Simulation summary

According to GGA-PBEsol, Pd substituting for Ag (6-fold site) in Sr2Ag5Zn5 in P6mm (20% Pd) (remark: doubtful) has a near-Fermi-level density of states (DOS, window half-width ≈ 0.4 eV) of 0.478 states/eV per atom.

At the r²SCAN level, a neutral missing Ni atom in intermetallic NiCu2Al in F-43m, No. 216 (32-atom cell) shows a near-Fermi-level density of states (DOS, window half-width ≈ 0.4 eV) of 0.371 states/eV per atom.

At the GGA-PBEsol level, intermetallic Li11Mg in P-6m2, No. 187 shows a near-Fermi-level density of states (DOS, window half-width ≈ 0.4 eV) of 0.452 states/eV per atom.

At the LAK level, BaCuO2 (barium copper oxide) in Cmcm, No. 63 shows a near-Fermi-level density of states (DOS, window half-width ≈ 0.4 eV) of 0.179 states/eV per atom.

According to GGA-PBE, a P substitutional on C (site 1 of 3) in Ta4VC5 (tantalum vanadium carbide) in R-3m, No. 166 (6.67% P) has a near-Fermi-level density of states (DOS, window half-width ≈ 0.4 eV) of 0.408 states/eV per atom.

At the RPBE level, Ga4As3N in P-43m, No. 215 (remark: doubtful) shows a near-Fermi-level density of states (DOS, window half-width ≈ 0.4 eV) of 0.109 states/eV per atom.

According to optB88-vdW, Ti6AlInN2 in P4/mmm has a near-Fermi-level density of states (DOS, window half-width ≈ 0.4 eV) of 0.991 states/eV per atom.

At the GGA-PBE level, a Sn substitutional on Bi in intermetallic Au2Bi in Fd-3m, No. 227 (1 in 8) (remark: doubtful) shows a near-Fermi-level density of states (DOS, window half-width ≈ 0.4 eV) of 0.246 states/eV per atom.

At the GGA-PBEsol level, a Sb substitutional on W in WMoN2 (tungsten molybdenum nitride) in P6_3/mmc, No. 194 (12.5% Sb) shows a near-Fermi-level density of states (DOS, window half-width ≈ 0.4 eV) of 0.410 states/eV per atom.

According to optB88-vdW, HfZrS2Te2 in Pm, No. 6 has a near-Fermi-level density of states (DOS, window half-width ≈ 0.4 eV) of 0.178 states/eV per atom.

According to GGA-PBEsol, a neutral missing N atom (next to 4 Nb and 2 Ta) in TaNbN2 (tantalum niobium nitride) in Pmma, No. 51 (32-atom cell) has a near-Fermi-level density of states (DOS, window half-width ≈ 0.4 eV) of 0.280 states/eV per atom.

At the TPSS level, Ga3AlAs2Sb2 in P3m1, No. 156 shows a near-Fermi-level density of states (DOS, window half-width ≈ 0.4 eV) of 0.038 states/eV per atom.

At the GGA-PBEsol level, a neutral interstitial O atom in ZrNbCN in P4/mmm, No. 123 (32-atom cell) shows a near-Fermi-level density of states (DOS, window half-width ≈ 0.4 eV) of 0.346 states/eV per atom.

At the GGA-PBEsol level, CoNi2Si6 (cobalt nickel silicide) in Immm, No. 71 shows a near-Fermi-level density of states (DOS, window half-width ≈ 0.4 eV) of 0.173 states/eV per atom.

According to GGA-PBE, a neutral missing Hf atom (6-fold site) in Hf4AlN3 (hafnium aluminum nitride) in P6_3/mmc, No. 194 (48-atom cell) has a near-Fermi-level density of states (DOS, window half-width ≈ 0.4 eV) of 0.269 states/eV per atom.

According to GGA-PBE, TaNbW2S5O3 in Cm has a near-Fermi-level density of states (DOS, window half-width ≈ 0.4 eV) of 0.384 states/eV per atom and an E_mix (ref. TaNbW2O8 and TaNbW2S8, both Cmm2) of 127.4 meV atom⁻¹.